SnTeO5 [Amm2, orthorhombic], on the lattice of SnWO5; DFT-PBEsol; ⟨dNN⟩ 1.916 Å; mean distance d_avg of the 6 nearest atoms from the Te site 1.930 Å
BaMnSb2 [I4/mmm, tetragonal]; DFT-PBEsol; formation energy from the elements -0.51 eV atom⁻¹